First-principles data

Compound  Symmetry  Functional  Mean electron effective mass [electron masses]
Li2CePrO2Te2  P4mm, No. 99  DFT-r2SCAN  9.90